First-principles data

orthorhombic SbZn (space group Pbca, no. 61) by r2SCAN → elastic constant (C11) 99.6 GPa, elastic constant (C12) 32.8 GPa, elastic constant (C13) 32.7 GPa, elastic constant (C22) 112 GPa, elastic constant (C23) 28.4 GPa, elastic constant (C33) 100 GPa
Nb₆Sn₆Tb (space group P6/mmm, no. 191) by r2SCAN → elastic constant (C11) 245 GPa, elastic constant (C12) 81.2 GPa, elastic constant (C13) 61.3 GPa, elastic constant (C33) 234 GPa, elastic constant (C44) 76.9 GPa
CaIrO₆Zn₂ (space group C2/c, no. 15) by r2SCAN → elastic constant (C46) -3.2 GPa
CaIrNi₄ (space group Cmmm, no. 65) by r2SCAN → elastic constant (C44) 79.8 GPa, elastic constant (C55) 74.2 GPa, elastic constant (C66) 75.5 GPa
Ir5ZnGa4 (space group P4/mmm) by r2SCAN → elastic constant (C11) 378 GPa, elastic constant (C12) 180 GPa, elastic constant (C13) 178 GPa, elastic constant (C33) 374 GPa, elastic constant (C44) 90.6 GPa, elastic constant (C66) 98.0 GPa
Se₂SiTe₃Y₆ (space group C2/m, no. 12) by r2SCAN+rVV10 → elastic constant (C44) 59.0 GPa, elastic constant (C55) 59.0 GPa, elastic constant (C66) 44.5 GPa, elastic constant (C15) -22.3 GPa, elastic constant (C25) 22.2 GPa, elastic constant (C35) 0.4 GPa
C12H7BrN2O2S (space group P-1) by r2SCAN+rVV10 → elastic constant (C24) -0.9 GPa, elastic constant (C25) -0.7 GPa, elastic constant (C26) -0.6 GPa, elastic constant (C34) -0.8 GPa, elastic constant (C35) 4.0 GPa, elastic constant (C36) -1.9 GPa
Nb3SiC (space group Cmcm) by r2SCAN → elastic constant (C11) 365 GPa, elastic constant (C12) 176 GPa, elastic constant (C13) 152 GPa, elastic constant (C22) 311 GPa, elastic constant (C23) 157 GPa, elastic constant (C33) 442 GPa
CoNi2InC (space group P4/mmm) by r2SCAN → elastic constant (C11) 333 GPa, elastic constant (C12) 141 GPa, elastic constant (C13) 124 GPa, elastic constant (C33) 367 GPa, elastic constant (C44) 78.7 GPa, elastic constant (C66) 60.8 GPa
CaPt₄Si₂ (space group P4₂/mnm, no. 136) by r2SCAN → elastic constant (C11) 236 GPa, elastic constant (C12) 150 GPa, elastic constant (C13) 156 GPa, elastic constant (C33) 257 GPa, elastic constant (C44) 61.9 GPa, elastic constant (C66) 77.2 GPa
AgAuCl₄ (space group C2/c, no. 15) by r2SCAN+rVV10 → elastic constant (C11) 31.9 GPa, elastic constant (C12) 11.0 GPa, elastic constant (C13) 16.2 GPa, elastic constant (C22) 26.7 GPa, elastic constant (C23) 21.2 GPa, elastic constant (C33) 31.0 GPa
Ga₄NiRh₂Sr (space group R3̄m, no. 166) by r2SCAN → elastic constant (C11) 189 GPa, elastic constant (C12) 87.9 GPa, elastic constant (C13) 48.6 GPa, elastic constant (C33) 115 GPa, elastic constant (C44) 40.6 GPa, elastic constant (C14) -24.6 GPa